First-principles data

Ar trapped at a vacancy in Rh in Fm-3m (Ar next to 12 Rh) was studied in r2SCAN+rVV10 on rescaled r2SCAN geometries (remark: not checked against measurements; the small cell strains the interstitial, raising its energy), where its interstitial Ar–vacancy binding energy without zero-point correction (positive = attractive) equals 7.42 eV and its Ar–vacancy binding energy (relative to interstitial Ar, positive for attraction, with r2SCAN ZPE correction) equals 7.45 eV.
Within PBEsol on rescaled r2SCAN geometries, Ar at a vacancy trap on the Al sublattice of cubic intermetallic NiAl in Pm-3m, No. 221 (Ar next to 8 Ni and 6 Al) (remark: not checked against measurements; the small cell strains the interstitial, raising its energy; the lone vacancy reconstructs, with one Ni atom moved from its own site to a site of Al) is found to have an interstitial Ar–vacancy binding energy without zero-point correction (positive = attractive) of 5.24 eV and an Ar–vacancy binding energy (relative to interstitial Ar, positive for attraction, with r2SCAN ZPE correction) of 5.26 eV.
Within PBEsol on rescaled r2SCAN geometries, Ar trapped at a vacancy in Cu in Fm-3m (Ar next to 12 Cu) (remark: not checked against measurements; the small cell strains the interstitial, raising its energy) is found to have an interstitial Ar–vacancy binding energy without zero-point correction (positive = attractive) of 4.53 eV and an Ar–vacancy binding energy (relative to interstitial Ar, positive for attraction, with r2SCAN ZPE correction) of 4.53 eV.